Simulation summary

| Crystal | Space group | System | Theory | Remark | Result | measured |
|---|---|---|---|---|---|---|
| hexagonal zinc monosulfide | - | - | r²SCAN | - | wavenumber of the lowest-lying optical phonon at the Brillouin zone centre (negative if imaginary) 71.85 cm^-1; average electronic part of the relative permittivity 5.381; polarization-averaged long-wavelength refractive index 2.320; Δn (ne − no) 0.024 | ZnS (phase not stated): electronic permittivity = 5.07 (300 K), refractive index = 2.37 (bulk value); ZnS (wurtzite, P63mc): size of the birefringence = 0.004 (single crystal, at 1400 nm) |
| YReOs2Si2 | Cmmm, no. 65 | - | PET-OMat-S (machine-learned potential) | - | wavenumber of the lowest-lying optical phonon at the Brillouin zone centre (negative if imaginary) -45.23 cm^-1 | - |
| Al2PAs | R3m, no. 160 | - | PBE | - | wavenumber of the lowest-lying optical phonon at the Brillouin zone centre (negative if imaginary) 89.17 cm^-1 | - |
| lanthanum copper oxytelluride (LaCuOTe) | P4/nmm, no. 129 | - | PBEsol | - | wavenumber of the lowest-lying optical phonon at the Brillouin zone centre (negative if imaginary) 23.79 cm^-1 | - |
| ZrNb3Si4 | Pmm2, no. 25 | - | PET-OMat-S (machine-learned potential) | - | wavenumber of the lowest-lying optical phonon at the Brillouin zone centre (negative if imaginary) -58.11 cm^-1 | - |
| β-K2CO3 | C2/c | - | PBE | - | wavenumber of the lowest-lying optical phonon at the Brillouin zone centre (negative if imaginary) 61.61 cm^-1; average electronic part of the relative permittivity 2.314; polarization-averaged long-wavelength refractive index 1.521 | K2CO3 (phase not stated): refractive index = 1.531 (anisotropic crystal) |
| HAlO2 | Pa-3, no. 205 | started as P213 | PBEsol | - | wavenumber of the lowest-lying optical phonon at the Brillouin zone centre (negative if imaginary) 168.8 cm^-1; average electronic part of the relative permittivity 3.441 | - |
| LiYTe2 | R3m, no. 160 | - | r²SCAN | - | wavenumber of the lowest-lying optical phonon at the Brillouin zone centre (negative if imaginary) 25.32 cm^-1 | - |
| Ti2MoNi | P4/mmm, no. 123 | - | PBEsol | - | wavenumber of the lowest-lying optical phonon at the Brillouin zone centre (negative if imaginary) 114.1 cm^-1 | - |
| RuMo5N6 | P-3m1 | - | PET-OMat-S (machine-learned potential) | - | wavenumber of the lowest-lying optical phonon at the Brillouin zone centre (negative if imaginary) 86.74 cm^-1 | - |
| hexagonal gallium mononitride | - | - | r²SCAN | - | wavenumber of the lowest-lying optical phonon at the Brillouin zone centre (negative if imaginary) 137.5 cm^-1 | - |
| KLaRu2O6 | Amm2, no. 38 | +3.6% biaxial strain in the (001) plane | MACE-MPA-0 (machine-learned potential) | - | wavenumber of the lowest-lying optical phonon at the Brillouin zone centre (negative if imaginary) 82.38 cm^-1 | - |
| TaSTe | - | ultrathin sheet, +2% biaxial strain in its plane | SevenNet-0 (machine-learned potential) | - | wavenumber of the lowest-lying optical phonon at the Brillouin zone centre (negative if imaginary) 76.34 cm^-1 | - |
| ScBN2 | P-6m2, no. 187 | - | LDA | - | wavenumber of the lowest-lying optical phonon at the Brillouin zone centre (negative if imaginary) -464.7 cm^-1 | - |
| elemental sulfur (S) | P3_121, no. 152 | - | LAK | doubtful: it relaxed to a cell whose proportions differ from the given one's by over 8% | wavenumber of the lowest-lying optical phonon at the Brillouin zone centre (negative if imaginary) 99.83 cm^-1 | - |
| WMoO6 | P4mm | - | PBEsol | - | wavenumber of the lowest-lying optical phonon at the Brillouin zone centre (negative if imaginary) -202.0 cm^-1 | - |
| HfTiS4 | P-3m1 | +1% biaxial strain in the (0001) plane | rev-vdW-DF2 | - | wavenumber of the lowest-lying optical phonon at the Brillouin zone centre (negative if imaginary) 29.56 cm^-1 | - |
| RbLaAl2As2 | Pm, no. 6 | - | PET-OMAD-S (machine-learned potential) | - | wavenumber of the lowest-lying optical phonon at the Brillouin zone centre (negative if imaginary) 53.25 cm^-1 | - |
| AuCu3-type YIn3 | Pm-3m, no. 221 | - | LDA | - | wavenumber of the lowest-lying optical phonon at the Brillouin zone centre (negative if imaginary) 97.16 cm^-1 | - |
| spinel cadmium thiochromite | Fd-3m, no. 227 | - | r²SCAN | - | wavenumber of the lowest-lying optical phonon at the Brillouin zone centre (negative if imaginary) 96.25 cm^-1 | - |
| Rb5Cd2As3 | I4/mmm, no. 139 | - | PET-OMat-S (machine-learned potential) | - | wavenumber of the lowest-lying optical phonon at the Brillouin zone centre (negative if imaginary) 32.44 cm^-1 | - |
| cadmium monosulfide (CdS) | P6_3mc, no. 186 | on the lattice of CdSe | PBE | - | wavenumber of the lowest-lying optical phonon at the Brillouin zone centre (negative if imaginary) 49.53 cm^-1 | - |
| indium(II) telluride (InTe) | P6_3/mmc, no. 194 | - | PBE+D3(BJ) | - | wavenumber of the lowest-lying optical phonon at the Brillouin zone centre (negative if imaginary) 17.61 cm^-1 | - |
| Hf2ZrTaN4 | Cmmm, no. 65 | - | PET-OMat-S (machine-learned potential) | - | wavenumber of the lowest-lying optical phonon at the Brillouin zone centre (negative if imaginary) 86.84 cm^-1 | - |